| crystal | case | functional | remark | result |
|---|---|---|---|---|
| clean GaN(000-1)-2×2 with Ga adatoms | reaction PH3(g) → PH2* + H* (dissociative adsorption; PH2 goes to the Ga adatom and H to the N rest atom) at an adatom and the nearest rest atom (bare Ga and bare N), 1.05 nm² cell | r2SCAN+rVV10 | - | zero-point correction to the reaction energy (from the separated reactants to the product) 0.15 eV |
| Nb₂O₅ with an amorphous structure | reaction Nb-O + HBr → Nb-Br + H-O of one molecule with one Nb-O bond, at one 1.94 Å bond picked as typical, with the attacked Nb bonded to 7 O, and the leaving O to 2 Nb at an angle of 166° to the bond | r2SCAN+rVV10 | a learned potential made the glass; other bonds change too; the attacked bond doesn't fully break | zero-point correction to the reaction energy (from the free gas and the empty glass) 0.16 eV |
| threefold-coordinated (sp²) amorphous BN | reaction B-N + H2S → B-SH + H-N of one molecule with one B-N bond, at one 1.48 Å bond picked for a low transition state and for a low product, with the attacked B bonded to 3 N, and the leaving N to 3 B at angles of 102° and 143° to the bond | r2SCAN+rVV10 | the glass is a bond-switching model; other bonds change too | zero-point correction to the reaction energy (from the free gas and the empty glass) 0.20 eV |
| a-Si₂N₂O with coverages of 1.7 nm⁻² for NH₂, 3.4 nm⁻² for OH and 3.4 nm⁻² for NH | etch step (*NH)(*O)Si(OH)2 + H2O(g) → (*NH)Si(OH)3 + *OH (H2O breaking the Si-O back bond; once the site has reacted with 1 H2O), at the Si that starts bonded to O at 1.62, O at 1.63, O at 1.66 and N at 1.71 Å, whose 1.66 Å bond breaks, 1.18 nm² cell | r2SCAN+rVV10 | its edge-sharing tetrahedra may be unusually reactive; one patch of a glass that a learned potential made; one site of one small amorphous model; the surface is metastable, as it has a lower form | zero-point correction to the reaction energy (from the separated reactants to the product) 0.04 eV |
| (2×1)-reconstructed Ge(100) surface with one OH/H pair on every dimer and all OH on the same side of the row | etch step (*Ge)2(*GeH)Ge(OH) + HBr(g) → (*Ge)(*GeH)GeBr(OH) + *GeH (HBr breaking the Ge-Ge back bond), at the Ge that starts bonded to O at 1.80, Ge at 2.44, Ge at 2.45 and Ge at 2.52 Å, whose 2.44 Å bond breaks, 1.28 nm² cell | r2SCAN+rVV10 | - | zero-point correction to the reaction energy (from the separated reactants to the product) 0.07 eV |
| clean monoclinic HfO₂(1̄11) | reaction WF5* → WF4* + F* (further dissociation; following WF6 → WF5* + F*; the grafted W is bonded to two O of the surface), 1.31 nm² cell | r2SCAN+rVV10 | - | zero-point correction to the reaction energy 0.00 eV |
| Si₄O₅N₂ with an amorphous structure | reaction Si-N + HBr → Si-Br + H-N of one molecule with one Si-N bond, at one 1.73 Å bond picked as typical, with the attacked Si bonded to 2 O and 2 N, and the leaving N to 3 Si at angles of 123° and 125° to the bond | r2SCAN+rVV10 | a learned potential made the glass; the attacked bond doesn't fully break | zero-point correction to the reaction energy (from the free gas and the empty glass) 0.17 eV |
| non-crystalline Ta₂O₅ with 4.7 surface OH per nm² | reaction O-H* + O-Zr(NMe2)3* → (O)2Zr(NMe2)2* + HNMe2 (later ligand exchange; following O-H* + Zr(NMe2)4 → O-Zr(NMe2)3* + HNMe2; the grafted Zr is bonded to two O and one OH of the surface), 1.27 nm² cell | r2SCAN+rVV10 | one patch of a glass that a learned potential made; the proton has already passed before the step; the starting fragment isn't quite the equation's | zero-point correction to the reaction energy (to the separated products) -0.09 eV |
| La₂Si₂O₇ with an amorphous structure | reaction Si-O + CH3OH → Si-OCH3 + H-O of one molecule with one Si-O bond, at one 1.64 Å bond picked as typical, with the attacked Si bonded to 4 O, and the leaving O to 1 Si and 2 La at angles of 86° and 165° to the bond | r2SCAN+rVV10 | a learned potential made the glass; other bonds change too; the molecule splits at another bond first | zero-point correction to the reaction energy (from the free gas and the empty glass) 0.11 eV |
| clean ZrN(100) | etch step *NH2 + *NH → *N + NH3(g) (NH3 forming from NH2 and a neighbouring NH; once the site has reacted with 3 HCl), 1.36 nm² cell | r2SCAN+rVV10 | its electronic state is in doubt; the initial surface may have a lower form | zero-point correction to the reaction energy (to the separated products) -0.07 eV |
| hydroxylated wz-ZnO(0001) with 5.6 bridging OH per nm² | reaction O-ZnEt* + O → O-ZnO* + Et (ligand's substitution by a radical; following O-H* + ZnEt2 → O-ZnEt* + C2H6; the grafted Zn is bonded to one O and one OH of the surface), 1.08 nm² cell | r2SCAN+rVV10 | other bonds change too; the polar slab has an unscreened field | zero-point correction to the reaction energy (from the separated reactants to the separated products) -0.06 eV |